Relaxed structures from a DFT study of the reaction SiCl4* → SiCl3* + Cl* on Si-terminated TaSi2(10-12) precovered with 6.5 Br per nm²

They can include metastable forms and reference structures, such as a clean host or a free molecule. Learned potentials proposed many of the starting structures, and made any amorphous part.

A slab (Br10Si60Ta27), relaxed in rev-vdW-DF2 with the first 45 atoms held:
97
Lattice="14.3049 0 0 -4.6427 10.6756 0 0 0 27.5" pbc="T T F"
Si 10.787 1.638 6
Si 6.519 2.264 6.038
Si -0.298 5.197 6
Si 9.74 5.822 6.038
Si 2.923 8.755 6
Si -1.344 9.381 6.038
Si 13.721 0.529 6.488
Si 2.636 4.087 6.488
Si 5.857 7.646 6.488
Ta 8.317 0.564 6.88
Si 4.068 1.101 6.86
Ta 11.538 4.123 6.88
Si 7.289 4.66 6.86
Ta 0.454 7.681 6.88
Si 10.509 8.218 6.86
Ta 0.257 3.004 7.31
Ta 3.478 6.563 7.31
Ta 6.698 10.121 7.31
Ta 1.67 0.107 7.74
Ta 4.891 3.665 7.74
Ta 8.112 7.224 7.74
Si 9.069 3.049 7.759
Si -2.015 6.607 7.759
Si 1.205 10.166 7.759
Si 12.182 1.921 8.132
Si 1.098 5.48 8.132
Si 4.319 9.038 8.132
Si 6.761 2.045 8.581
Si 2.493 2.671 8.62
Si 9.981 5.604 8.581
Si 5.714 6.229 8.62
Si -1.103 9.162 8.581
Si 8.935 9.788 8.62
Si 9.695 0.936 9.069
Si -1.389 4.494 9.069
Si 1.831 8.053 9.069
Si 0.042 1.508 9.442
Si 3.263 5.067 9.442
Si 6.483 8.625 9.442
Ta 4.291 0.971 9.461
Ta 7.512 4.53 9.461
Ta 10.733 8.088 9.461
Ta 10.536 3.411 9.891
Ta -0.548 6.97 9.891
Ta 2.672 10.528 9.891
Ta 11.955 0.523 10.28
Si 5.075 3.466 10.319
Ta 0.862 4.077 10.28
Si 8.284 7.004 10.327
Ta 4.082 7.65 10.282
Si -2.812 10.574 10.309
Si 8.202 2.341 10.69
Si 11.411 5.857 10.68
Si 0.32 9.419 10.709
Si 12.785 3.079 11.134
Si 4.924 10.209 11.129
Si 2.656 2.456 11.224
Si 5.876 5.98 11.209
Si 1.676 6.648 11.162
Si 9.087 9.567 11.32
Si 5.71 1.372 11.707
Si -2.155 8.514 11.698
Si 8.916 4.904 11.798
Ta 0.275 1.407 11.978
Ta 3.481 4.99 11.973
Ta 6.688 8.515 11.983
Si 10.403 1.9 12.212
Si -0.678 5.465 12.192
Si 2.571 9.002 12.212
Ta 3.334 0.272 12.367
Ta 6.577 3.79 12.431
Ta 9.822 7.328 12.384
Ta 7.97 0.88 12.78
Ta 11.223 4.433 12.817
Si 12.178 0.281 12.907
Si 1.052 3.833 12.919
Si 4.343 7.453 12.907
Ta 0.067 8.019 12.968
Si 4.187 2.798 13.075
Si 7.365 6.338 13.182
Si -3.642 9.862 13.258
Si 1.014 10.347 13.467
Si 1.836 6.222 13.557
Si -2.205 6.786 13.566
Si 12.892 2.589 13.704
Si 8.949 3.156 13.724
Si 5.143 9.879 13.711
Br 3.297 1.584 14.877
Br 6.054 4.875 14.887
Br 8.855 6.938 14.936
Br 6.787 0.575 15.271
Br 11.866 5.386 15.424
Br -3.727 9.798 15.535
Br -0.218 8.326 15.57
Br 13.236 2.192 15.923
Br 5.528 9.419 15.916
Br 9.161 3.096 16.001
